Calculated properties

Formula  Case  Theory  Remark  Result
additional N atom in a-Ru<sub>37</sub>Ta<sub>37</sub>N<sub>26</sub>  in one cell, at the most stable site, with nearby atoms Ta 1.97, Ta 2.02, Ta 2.04, Ru 2.24, Ru 2.27 Å away, without zero-point energy  PBEsol on rescaled r²SCAN geometries  not checked against measurements; a learned potential made the glass  solution energy at the most stable site (per atom, from N2 gas) -1.19 eV
diamond cubic silicon  Bi-Zn pair (Bi<sub>Si</sub>–Zn<sub>Si</sub>), charge 0, spin 1/2, about Cs symmetry, nucleus: Si with 3 Si at 2.33 to 2.35 Å and 1 Bi at 2.63 Å, 6.25 Å from the atom with the most spin  DD-PBE0 on HSE06 geometries  probably depends on the cell's size; the isotropic part lacks core polarization  isotropic ²⁹Si hyperfine coupling a -1.40 MHz; axial ²⁹Si hyperfine coupling b (A∥ = a + 2b) -3.28 MHz